MgHgZn2Se4 (P-4m2, tetragonal) (biaxially strained by -3% in the (001) plane) was studied in DFT (PBEsol), where its frequency of the lowest Γ-point optical mode (negative values denote imaginary frequencies) equals 24.70 cm^-1. Within rMS-RPBEl, Ta2WB6 (R-3m) is found to have an average volume per atom of 9.1 Å³ per atom. Within DFT (PBEsol), Ag2Hg2P2Se5S3 (P1, triclinic) is found to have a formation enthalpy of -0.17 eV atom⁻¹. TaV3N4 (Cmm2, orthorhombic) was studied in SevenNet-l3i5 (machine-learned potential), where its average volume per atom equals 9.3 Å³ per atom. Al3InS4Se2 (Cm, monoclinic) was studied in RS-DDH, where its calculated Eg equals 3.77 eV. MgZr2Pd3 (P4/mmm) was studied in PET-OMat-S (machine-learned potential), where its elastic constant C11 equals 78.67 GPa, its elastic constant C12 equals 105.8 GPa, its elastic constant C13 equals 97.77 GPa, its elastic constant C33 equals 126.8 GPa and its elastic constant C44 equals 41.06 GPa. Within HSE06 hybrid DFT, MnGa (Cmcm, orthorhombic) (remark: without LO-TO splitting) is found to have an ω_max(Γ) of 217 cm^-1. Within r2SCAN meta-GGA, zinc zirconate (ZnZrO3) (R3c, rhombohedral) is found to have a static dielectric constant of 31.2. TiHfGaAl (Pmmm, orthorhombic) was studied in HISS, where its bulk modulus B equals 123 GPa. Within TM, AlBN2 (R3m, rhombohedral) (under 1.5 GPa pressure) is found to have an average volume per atom of 8.1 Å³ per atom. Within DFT (PBEsol), Ti3TaC (Pm-3m) is found to have an average volume per atom of 14.6 Å³ per atom. Within SevenNet-l3i5+D3(BJ) (machine-learned potential), ordered In0.6Al0.4As (R3m, rhombohedral) is found to have an average volume per atom of 26.3 Å³ per atom. cadmium monosulfide (CdS) (P4_2/mnm, tetragonal) (-3.6% [110] uniaxial strain) was studied in r2SCAN meta-GGA, where its frequency of the lowest Γ-point optical mode (negative values denote imaginary frequencies) equals 10.07 cm^-1, its ⟨ε∞⟩ equals 5.203 and its static refractive index n(0) averaged over directions equals 2.281. As measured, unstrained CdS (P63mc) has an electronic permittivity of 5.26 and a refractive index of 2.44 (single crystal, at 633 nm, light polarisation listed as parallel, [100] acoustic wave). Within r2SCAN+rVV10, Sn5S2SeTe2 (C2/m) (remark: doubtful: it includes the strain energy of another functional's geometry) is found to have a formation enthalpy of -0.37 eV atom⁻¹. Within DD-r2SCANH, InSiS3 (P-31m, trigonal) ((0001)-plane biaxial strain: +1%, cell clamped out of plane) is found to have a calculated Eg of 2.61 eV. Within PET-OMAD-S (machine-learned potential), NbSi4C5 (I-4m2, tetragonal) is found to have an elastic constant C44 of 70.40 GPa, a ν_VRH of 0.306, a polycrystalline longitudinal elastic wave velocity vl of 9.091 km s⁻¹, a transverse sound velocity vt of the polycrystalline aggregate of 4.810 km s⁻¹ and a ΘD (elastic) of 718.1 K.